Computed values

1. an NbOI2-type monolayer of NbOI2, in a form with the cell's two metals shifted opposite ways, on its own relaxed lattice: PBEsol (remark: not checked against measurements) total energy minus that of the polar form 0.09 meV per 8-atom cell